Computed values

| Formula | Symmetry | System | Method | Remark | CQ(¹¹⁵In) [MHz] | net unpaired spin inside the atomic Voronoi polyhedron [electrons] |
|---|---|---|---|---|---|---|
| bixbyite diindium trioxide | Ia3̄ | Mo_In-V_In associate, charge +1, spin 1/2, on the In site with 6 O at a mean 2.18 Å and the In site with 6 O at a mean 2.19 Å, about C1 symmetry, nucleus: In with 6 O at 2.15 to 2.20 Å, 4.51 Å from the atom with the most spin | r2SCAN on HSE06 geometries | this charge is never the stable one | 136 | 0.000 |
| monoclinic hafnium(IV) oxide | P2₁/c | F_O-In_Hf associate, charge +1, spin 1/2, on the O site with 3 Hf at a mean 2.08 Å, about C1 symmetry, nucleus: In with 6 O at 2.09 to 2.31 Å and 1 F at 2.38 Å, part of the defect, 2.2 Å from the atom with the most spin | r2SCAN on HSE06 geometries | - | 112 | -0.004 |
| GaInO4Zn | P2/m | Tc atom occupying a Ga lattice site, Ga and Zn ordered in rows, charge 0, spin 2, about Cs symmetry, nucleus: In with 6 O at 2.15 to 2.29 Å, 3.77 Å from the atom with the most spin | DD-PBE0 on HSE06 geometries | - | 224 | 0.003 |